Computed values

When Ga on Mg's site next to a vacancy of Mg in MgO (Fm-3m) (charge 0, spin 1/2, about Cs symmetry, nucleus: O with 5 Mg at 2.00 to 2.06 Å, 3.05 Å from the atom with the most spin, mean of 2 alike) is calculated with r2SCAN on HSE06 geometries (remark: HSE06, which gave the structure, may spread the hole too far), the nuclear quadrupole coupling constant of ¹⁷O is 0.97 MHz and the net unpaired spin inside the atomic Voronoi polyhedron is 0.058 electrons.

We ran LAK on r2SCAN geometries on an O atom (bonded to 3 Zn; to 1 In and 3 Zn without the defect; 2.67 Å from the defect) at interstitial H (charge +1; as a hydroxyl; nearest metals Zn at 2.4 Å, Zn at 2.4 Å, Zn at 2.5 Å, Zn at 2.6 Å and Zn at 2.7 Å) in amorphous ternary oxide containing indium and zinc in a mole ratio of 1 to 5 (remark: such values missed their lab check; a learned potential made the glass; includes a lasting rearrangement of the glass) and found that its oxygen-17 quadrupolar coupling C_Q is 4.08 MHz.

When a Hf atom (bonded to 6 O at 2.02 to 2.35 Å; bonded to the added O; 0.5 Å into the amorphous HfO2 from the interface) at interstitial O (charge 0; 0.5 Å into the amorphous HfO2 from the interface) in a stack of amorphous InGaZnO4 capped with amorphous HfO2 is calculated with r2SCAN ΔSCF on HSE06 geometries (remark: atoms' shifts narrowly missed their lab check; one small model of the interface; the frozen core made Hf's shifts 21% too large in test molecules), the Hf 4f binding energy shift with respect to the same atom without the defect is -0.10 eV.

We ran B3LYP-D4/C-PCM on the first transition state in the aqueous cleavage of the Si-H bond of SiH(SiH3)(OH)-H (a cluster model of silicon) by HF (3 further explicit waters, etchant at 1 mol/L, associative path; at this point: Si-F forms and 2 H transfers) and found that its Si–H_LG distance (LG: leaving group) is 1.486 angstrom, its modulus of the imaginary frequency ωi is 551 cm⁻¹, its internuclear distance of the nascent Si–F bond is 1.972 angstrom and its angle between the incoming and leaving groups at the reaction center is 87 degrees.

We ran DFT-r2SCAN on an O atom (bonded to 1 In and 2 Zn; 3.36 Å from the defect) at an O vacancy (charge 0; the missing O was bonded to 1 In and 2 Zn; nearest metals Zn at 1.4 Å, Zn at 1.7 Å, In at 1.9 Å, Zn at 3.4 Å and Zn at 3.5 Å) in amorphous ternary oxide containing indium and zinc in a mole ratio of 1 to 1 (remark: such values missed their lab check; a learned potential made the glass) and found that its oxygen-17 quadrupolar coupling C_Q is 4.42 MHz and its quadrupole asymmetry parameter η is 0.23.

We ran DFT-r2SCAN on a Ga atom (bonded to 4 O; to 5 O without the defect; 2.28 Å from the defect) at an O vacancy holding two H (charge +2; as one H on metal and a hydroxyl; the missing O was bonded to 3 Ga; nearest metals Ga at 1.8 Å, Ga at 2.3 Å, Ga at 2.7 Å, Ga at 3.0 Å and Ga at 3.0 Å) in amorphous In-Ga oxide (In:Ga = 1:2) (remark: such values missed their lab check; a learned potential made the glass) and found that its nuclear quadrupole coupling constant C_Q of ⁷¹Ga is 24.8 MHz and its quadrupole asymmetry parameter η is 0.36.

We ran binary-encounter-Bethe (BEB) theory on G0W0 levels//ωB97X-D3(BJ) on gaseous Si(NMe2)(OMe) (name: (dimethylamido)(methoxo)silicon) (remark: not checked against measurements) and found that its position of the maximum in the electron ionisation cross-section is 73 eV.

We ran DFT-r2SCAN on an N vacancy with 2 H atoms added near the interface between Si3N4 and Si(001) (2.1 Å into the amorphous Si3N4 from interface 1) (remark: one site in one model; the defect moves or rebonds away from this site; not checked against measurements) and found that its energy required to remove 2 H as free atoms, with the charge staying at +1 is 4.49 eV.

We ran r2SCAN on r2SCAN+rVV10 geometries on the adsorbed product of the step O-H* + O-SiH2Cl* → (O)2SiH2* + HCl (earlier: SiH2Cl2 binds at O-H and loses Cl as HCl) on (2×1)-reconstructed Si(100) surface with one Si–OH and one Si–H per dimer, all Si–OH on the same side of the row (coverage 0.85 per nm²) (remark: the surface is metastable, as it has a lower form; the product may have lower forms) and found that its vacuum-level shift upon adsorption (vs. the adsorbate-free surface) is 0.18 eV.

When Tc on Si's site in 4H-SiC (P63mc) (4H polytype, charge +1, spin 1, on the quasi-cubic site of Si, about C3v symmetry, nucleus: Si with 4 C at 1.87 to 1.91 Å, 3.09 Å from the atom with the most spin, mean of 3 alike) is calculated with DFT-HSE06, the net unpaired spin inside the atomic Voronoi polyhedron is 0.019 electrons, the s-orbital spin population in the atom's PAW sphere is 0.005 electrons, the integrated p spin density inside the atomic PAW sphere is 0.011 electrons and the Nd↑ − Nd↓ in the atom's PAW sphere is 0.001 electrons.

When HfO2 in the tetragonal P42/nmc phase with 3.12% lanthanum and 3.12% vanadium substitution on the cation sublattice (stress-free, one quasi-random Hf30LaVO64 cell) is calculated with DFT (LDA) (remark: the same calculation in r2SCAN+rVV10 missed its lab check; the tetragonal cell is distorted, and is tetragonal only on average; linear only in small fields), the mean static dielectric constant at fixed strain is 35.4, the minimum principal value of the static relative permittivity tensor at fixed strain is 20.4, the intermediate principal static dielectric constant (strain-clamped) is 35.3 and the highest principal static relative permittivity at constant strain is 50.6.

We ran optB88-vdW//rev-vdW-DF2 on CHNH2* → NH2* + CH* on the Al/Cu-terminated θ-CuAl2(101) surface (remark: not checked against measurements) and found that its reaction energy for separately adsorbed reactants and products is -0.69 eV.